Calculated properties

NaYIn2Br6 in R3 by PBEsol -> electron effective mass m* 1.18 mₑ
La5CoSn in P4/mmm by LDA -> mean density of states in a window of roughly ±0.2 eV centred on E_F 1.327 states/eV per atom